Simulation summary

Task: estimate the r2SCAN, with independent particles result for HfTa2C3 (P-3m1).
Answer: film's extinction coefficient k at 193 nm 2.10 and film's refractive index n at 193 nm 2.11

Q: What does GGA-PBEsol give for Ta2W3Re2 (I4/mmm)?
A: The volume is 15.8 Å³/atom.

Task: estimate the ensemble Monte Carlo (on r2SCAN's valleys corrected by HSE06, with an input set by hand) result for chalcopyrite cadmium germanium phosphide (I-42d) (bands: hse06, direction: fastest, kelvin: 300, field: 100, length: 50, height: 0.45) (remark: with an input chosen by hand).
Answer: mean velocity of electrons over their first 50 nm at 100 kV/cm 4.16 10⁷ cm/s and electron mobility along the field by Monte Carlo 3800 cm²/(V s)

Q: What does HSE06 give for BaCaZr2O6 (I4mm)?
A: The volume is 14.5 Å³/atom.

Q: What does HSE06 give for NaGaTe2 (I4/mcm)?
A: The complexity factor of the holes in HSE06 is 4.2, the hole mass in HSE06, in the lightest direction is 0.48 mₑ, the hole mass in HSE06, in the heaviest direction is 0.74 mₑ, the least vertical distance from the holes' band to the next, near its edge, in HSE06 is 0.17 eV, the assured complexity factor of the holes in HSE06 is 4.2 and the assured density-of-states mass of the holes in HSE06 is 1.42 mₑ.

Q: What does G0W0 with the Wannier-Mott model (from r2SCAN) give for ordered Mg0.25Hg0.75S (P-43m) (remark: with the binding by the Wannier-Mott model)?
A: The calculated optical gap by G0W0 and the Bethe-Salpeter equation is 1.42 eV and the energy of the lowest direct exciton by G0W0 and the Bethe-Salpeter equation is 1.42 eV.

Q: What does r²SCAN give for BaNb4O6 (P4/mmm)?
A: The density is 6.96 g/cm³, the energy above competing phases is -3 meV/atom, the cohesive energy is 6.74 eV/atom and the states at Fermi level is 0.21 per eV per atom.

Task: estimate the r²SCAN result for Zr2AsSe (R3m).
Answer: spin polarisation of the current, negative for the minority spin 0.00 %, lowest plasma frequency of any direction 3.55 eV, highest plasma frequency of any direction 4.48 eV, resistivity times mean free path 14.0 10⁻¹⁶ Ω m², resistivity times mean free path, along the best axis 10.4 10⁻¹⁶ Ω m² and resistivity times mean free path, along the worst axis 16.9 10⁻¹⁶ Ω m²

Q: What does r²SCAN give for HoTiSi (P4/nmm)?
A: The energy of formation is -0.74 eV/atom.

Task: estimate the r²SCAN result for In3SnO6(21-34) (R-3).
Answer: work function 4.18 eV

Q: What does GGA-PBEsol give for Y3Co2Ge3 (Cmcm)?
A: The density is 6.81 g/cm³, the energy above competing phases is -1 meV/atom and the states at Fermi level is 0.64 per eV per atom.

Q: What does isotropic Eliashberg theory in r2SCAN give for Li2Cu7Zn3 (Fmmm)?
A: The superconducting temperature by isotropic Eliashberg theory is 0.0 K.